Calculated properties

| compound | system | method | remark | result |
|---|---|---|---|---|
| 4H-carborundum | interstitial F complexed with vanadium at the Si position, 4H polytype, charge -1, spin 1/2, on the hexagonal site of Si, about Cs symmetry, nucleus: C with 3 Si at 1.85 to 1.87 Å and 1 V at 1.99 Å, 1.99 Å from the atom with the most spin | r2SCAN on HSE06 geometries | in a test radical the isotropic part was over 25% off the all-electron value | isotropic ¹³C hyperfine coupling a -13.9 MHz; axial ¹³C hyperfine coupling b (A∥ = a + 2b) -1.41 MHz |
| diamond (carbon) | N–Be complex (NC–BeC), charge +1, spin 1, about C3v symmetry, nucleus: C with 4 C at 1.54 Å, 3.8 Å from the atom with the most spin, mean of 6 alike | PBEsol on HSE06 geometries | - | isotropic ¹³C hyperfine coupling a 0.74 MHz; axial ¹³C hyperfine coupling b (A∥ = a + 2b) 0.78 MHz; net spin on the atom (in its Voronoi cell) 0.010 electrons |